Computed values

## Ge1 S2 (I4̄2d, No. 122), fluorine at the sulfur position
r2SCAN with HSE06 band edges results
number of unpaired electrons in the +1 charge state: 0.00
number of unpaired electrons in the 0 charge state: 1
number of unpaired electrons in the -1 charge state: 0.00

## Ba2CaTe3 (P-3m1), Ca vacancy
r2SCAN+rVV10 with HSE06 band edges results
number of unpaired electrons in the +2 charge state: 0.00
number of unpaired electrons in the -1 charge state: 1
number of unpaired electrons in the -2 charge state: 0.00

## Mg2 N3 Nb1 (C2/c, No. 15), nitrogen vacancy defect, site (0.16, 0.43, 0.07), multiplicity 8, Wyckoff letter f
r2SCAN with HSE06 band edges results
remark: further charges may be stable
number of unpaired electrons in the +3 charge state: 0.00
number of unpaired electrons in the +2 charge state: 1
number of unpaired electrons in the +1 charge state: 0.00

## spinel Y₂MgS₄, magnesium-on-yttrium antisite
r2SCAN with HSE06 band edges results
number of unpaired electrons in the +2 charge state: 1
number of unpaired electrons in the +1 charge state: 0.00
number of unpaired electrons in the 0 charge state: 1
number of unpaired electrons in the -1 charge state: 0.00

## Ba1 F6 Pb1 (R3̄, No. 148), aluminum at the lead position
r2SCAN with HSE06 band edges results
remark: further charges may be stable
number of unpaired electrons in the 0 charge state: 1
number of unpaired electrons in the -1 charge state: 0.00

## Sr2CaMoO6 (P21/c), Li on Sr's site
r2SCAN with HSE06 band edges results
number of unpaired electrons in the +1 charge state: 0.00
number of unpaired electrons in the 0 charge state: 1
number of unpaired electrons in the -1 charge state: 0.00

## Cu3 Ta1 Te4 (P4̄3m, No. 215), iron at the tantalum position
r2SCAN+rVV10 with HSE06 band edges results
number of unpaired electrons in the +1 charge state: 2
number of unpaired electrons in the 0 charge state: 3
number of unpaired electrons in the -1 charge state: 4
number of unpaired electrons in the -2 charge state: 5

## chalcopyrite-type ZnSiP₂, phosphorus-on-silicon antisite
r2SCAN with HSE06 band edges results
number of unpaired electrons in the +1 charge state: 0.00
number of unpaired electrons in the 0 charge state: 1

## zinc blende ZnS, europium at the zinc position
r2SCAN with HSE06 band edges results
number of unpaired electrons in the +1 charge state: 6
number of unpaired electrons in the 0 charge state: 7

## Al1 Sb1 Te1 Zn1 (R3m, No. 160), silicon at the aluminum position
r2SCAN+rVV10 with HSE06 band edges results
number of unpaired electrons in the +1 charge state: 0.00
number of unpaired electrons in the 0 charge state: 1
number of unpaired electrons in the -1 charge state: 0.00

## B2 S4 Sr1 (P2₁/c, No. 14), beryllium at the boron position, 4e Wyckoff site, (x, y, z) = (0.47, 0.58, 0.57)
r2SCAN with HSE06 band edges results
remark: further charges may be stable
number of unpaired electrons in the 0 charge state: 1
number of unpaired electrons in the -1 charge state: 0.00

## Ba1 Cl6 Pt1 (C2/c, No. 15), sodium at the barium position
r2SCAN+rVV10 with HSE06 band edges results
remark: further charges may be stable
number of unpaired electrons in the 0 charge state: 1
number of unpaired electrons in the -1 charge state: 0.00

## Ca3 Ge2 P4 (P2₁/c, No. 14), carbon at the phosphorus position, 4e Wyckoff site, (x, y, z) = (0.04, 0.69, 0.22)
r2SCAN with HSE06 band edges results
remark: further charges may be stable
number of unpaired electrons in the 0 charge state: 1
number of unpaired electrons in the -1 charge state: 0.00

## antiperovskite Ca₃BiN (Pm3̄m, No. 221), nitrogen interstitial
r2SCAN with HSE06 band edges results
number of unpaired electrons in the +1 charge state: 2
number of unpaired electrons in the 0 charge state: 1
number of unpaired electrons in the -1 charge state: 0.00

## GaAlN2 (I-42d), N on Ga's site
r2SCAN with HSE06 band edges results
remark: further charges may be stable
number of unpaired electrons in the +2 charge state: 0.00
number of unpaired electrons in the +1 charge state: 1
number of unpaired electrons in the 0 charge state: 0.00
number of unpaired electrons in the -1 charge state: 1
number of unpaired electrons in the -3 charge state: 1

## Ba1 O8 P2 Si1 (C2/m, No. 12), manganese at the silicon position
r2SCAN with HSE06 band edges results
number of unpaired electrons in the 0 charge state: 3
number of unpaired electrons in the -1 charge state: 4
number of unpaired electrons in the -2 charge state: 5

## Ba1 Mg1 Te2 (Pnma, No. 62), barium interstitial
r2SCAN+rVV10 with HSE06 band edges results
remark: further charges may be stable
number of unpaired electrons in the +2 charge state: 0.00
number of unpaired electrons in the +1 charge state: 1

## anorthite (CaAl₂Si₂O₈) (P1̄, No. 2), boron at the silicon position, 2i site at (0.4, 0.76, 0.45)
r2SCAN with HSE06 band edges results
remark: further charges may be stable
number of unpaired electrons in the 0 charge state: 1
number of unpaired electrons in the -1 charge state: 0.00

## YScO3 (Pnma), Zr on Sc's site
r2SCAN with HSE06 band edges results
remark: further charges may be stable
number of unpaired electrons in the +1 charge state: 0.00
number of unpaired electrons in the -2 charge state: 1
number of unpaired electrons in the -3 charge state: 0.00

## Mg3 N4 Si1 Sr1 (I4₁/a, No. 88), silicon vacancy defect
r2SCAN with HSE06 band edges results
number of unpaired electrons in the -2 charge state: 2
number of unpaired electrons in the -3 charge state: 1
number of unpaired electrons in the -4 charge state: 0.00

## Lu2 O4 (C2/m, No. 12), chlorine at the oxygen position, 4i site at (0.4, 0, 0.55)
r2SCAN with HSE06 band edges results
number of unpaired electrons in the +1 charge state: 0.00
number of unpaired electrons in the 0 charge state: 1
number of unpaired electrons in the -1 charge state: 0.00

## Sr2MgBiSb (Cmc21), Sb vacancy
r2SCAN+rVV10 with HSE06 band edges results
number of unpaired electrons in the +2 charge state: 1
number of unpaired electrons in the +1 charge state: 0.00
number of unpaired electrons in the 0 charge state: 1

## SrTeO4 (Pbcn), Li on Sr's site
r2SCAN with HSE06 band edges results
number of unpaired electrons in the +2 charge state: 1
number of unpaired electrons in the +1 charge state: 0.00
number of unpaired electrons in the 0 charge state: 1
number of unpaired electrons in the -1 charge state: 0.00

## O4 Sc2 Sr1 (Pnma, No. 62), scandium-on-strontium antisite
r2SCAN with HSE06 band edges results
remark: further charges may be stable
number of unpaired electrons in the +1 charge state: 0.00
number of unpaired electrons in the 0 charge state: 1